Computed values

Calculations on the tetragonal VRh8 (110) surface (#139) (11.3 Å thick film) with optB86b-vdW yield a work function of 5.10 eV. Calculations on tetragonal Mg5La4Y (#123) with PET-OMat-S (machine-learned potential) (remark: without LO-TO splitting) yield a highest zone-center phonon of 205 cm-1. With MS0, we obtain for tetragonal Au8Ag (#139) (remark: doubtful: it includes the strain energy of another functional's geometry) a formation energy of -0.01 eV/atom. Calculations on HfZrTi2S8 (C2/m) with rVV10 yield a lowest optical phonon at the zone centre (negative if imaginary) of -87.87 cm⁻¹. With mBEEF, we obtain for a neutral Co-on-Si antisite (CoSi) in tetragonal TiCoSi (#129) (24-atom supercell) a density of states within about 0.4 eV of the Fermi level of 0.714 states/eV per atom. With PBEsol, we obtain for a neutral Nb vacancy in ZrNbSi2As2 (P4mm) (24-atom cell, from the pure elements) a formation energy of 4.07 eV. Calculations on the rhombohedral SrIrZn2 (11-20) surface (#166) (6.4 Å thick film) with r2SCAN yield a mean distance to the nearest neighbour of 2.657 Å, a distance between the film's outermost nuclei of 4.268 Å and a shortest distance between two atoms of 2.464 Å. Calculations on orthorhombic HfTiPt3Ni3 (#69) with MACE-MPA-0 (machine-learned potential) yield a transverse speed of sound in a polycrystal of 2.714 km/s and an elastic Debye temperature of 372.6 K. Calculations on the monoclinic Rb4IrO4 (010) surface (#12) (9.7 Å thick film) with MACE-MPA-0+D3(BJ) (machine-learned potential) yield a surface energy of 0.73 J/m2. With PBEsol, we obtain for P substituting for S (PS) (next to 4 Zn) in tetragonal Mg2Zn3S4Se (#119) (1 in every 12 substituted) a net spin moment of the cell of 1 μB and a largest spin moment on one atom of 0.272 μB. With PBEsol, we obtain for N substituting for O in Cs4PtO4 (I4/m) (1 in 16) a density of states within about 0.4 eV of the Fermi level of 0.709 states/eV per atom. With r2SCAN, we obtain for a freestanding sheet of rhombohedral ZrBrCl (#160) (layer count 2) a hole mass (harmonic mean over directions) of 0.452 m_e. With PBEsol, we obtain for a film with its surfaces parallel to the (100) planes of RhPdAs (approximately 8 Å thick, indexed in the ordered unit cell, with Co on the outermost Rh sites) a magnetic moment of 0.03 μB/atom. Calculations on triclinic Pb2AuI7 (#2) with HSE06 yield a formation energy of -0.55 eV/atom. Calculations on a neutral missing Hf atom (VHf) in hexagonal HfZrCGe (#187) (32-atom supercell) with PBEsol yield a density of states within about 0.4 eV of the Fermi level of 0.299 states/eV per atom. Calculations on a freestanding sheet of Pb8S4TeSe3 with r2SCAN yield a mean distance to the nearest neighbour of 2.748 Å, a height between the outermost atoms of 3.131 Å, a lattice constant a of 8.837 Å, a lattice constant b of 17.31 Å, a mean distance from Se to its 5 nearest neighbours of 3.007 Å and a mean distance from Te to its 5 nearest neighbours of 3.164 Å. With LDA, we obtain for Sn substituting for Ti (SnTi) in rhombohedral TiGaF6 (#148) (1 in every 4 substituted) (remark: doubtful: it includes the strain energy of another functional's geometry) a substitution energy of 3.52 eV. With PBEsol+D3, we obtain for the tetragonal BaAu2GaAl (100) surface (#119) (8.9 Å thick film) (remark: doubtful: it includes the strain energy of another functional's geometry) a surface energy of 1.16 J/m2. Calculations on a film with its surfaces parallel to the (100) planes of Pd7Cu5 (film thickness ca. 7 Å, Miller–Bravais indices {10-10} in the underlying hexagonal lattice) with PBEsol yield a work function of 5.15 eV. With r2SCAN, we obtain for Zr substituting for Ta (ZrTa) in rhombohedral Ba2BiTaO6 (#148) (1 in every 4 substituted) a lattice constant a of 6.097 Å, a lattice constant c of 14.75 Å, a mean distance from the doped site to its 6 nearest neighbours of 2.092 Å and a change in volume per atom of 0.145 %. Calculations on orthorhombic ZrIBr2 (#63) with SCAN+rVV10 (remark: doubtful: the cell's symmetry or starting geometry may have kept it from a lower structure) yield a density of states within about 0.4 eV of the Fermi level of 0.532 states/eV per atom. Calculations on the (001) surface of Ba5Sb4 (Cmce) (13.5 Å film) with r2SCAN yield an electron affinity of 1.74 eV. Calculations on the tetragonal RhAl8 (100) surface (#139) (8.4 Å thick film) with WC (remark: doubtful: it includes the strain energy of another functional's geometry) yield a surface energy of 1.20 J/m2. With r2SCAN, we obtain for monoclinic Zr2TaNb2Fe (#12) a formation energy of 0.00 eV/atom. Calculations on InSb5Te9 (P3m1) with rVV10 yield a formation energy of -0.14 eV/atom. With PET-MAD-S 1.6 (machine-learned potential), we obtain for rhombohedral FrKI2 (#166) an elastic constant C44 of 8.33 GPa, a Poisson's ratio (Hill average) of 0.291, a longitudinal speed of sound in a polycrystal of 1.972 km/s, a transverse speed of sound in a polycrystal of 1.071 km/s and an elastic Debye temperature of 94.40 K. Calculations on As substituting for Se (AsSe) (site 4 of 5) in triclinic Mo4ReS5Se5 (#1) (1 in every 10 substituted) with rVV10 (remark: doubtful: the cells may differ in a second way, such as a distortion that only some of them made, so their differences needn't come from the stated change) yield a density of states within about 0.4 eV of the Fermi level of 0.144 states/eV per atom, a spin polarisation near the Fermi level of 10.98 %, a net spin moment of the cell of 0.826 μB and a largest spin moment on one atom of 0.276 μB. Calculations on neutral interstitial Al (Al_i) in monoclinic Au3GaAl2 (#11) (24-atom supercell) with HSE06 yield a density of states within about 0.4 eV of the Fermi level of 0.188 states/eV per atom. Calculations on Sn substituting for Bi (SnBi) in rhombohedral Sr3BiO6 (#148) (1 in every 4 substituted) with r2SCAN yield a substitution energy of -0.42 eV. With PBEsol, we obtain for a neutral missing Pd atom (VPd) (next to 4 Nb and 8 Pd) in tetragonal Nb4Pd5 (#139) (Pd-rich limit, 27-atom supercell) a formation energy of 2.22 eV. With PBEsol, we obtain for rhombohedral Ba6IrPtAu2 (#146) a bulk modulus of 28 GPa. With PBEsol+DMFT, we obtain for B2 TiRu (#221) a largest lasting moment of a d shell in the paramagnet of 0.039 μB, a largest instantaneous moment of a d shell of 1.556 μB and a mass enhancement of the quasiparticles of 1.114.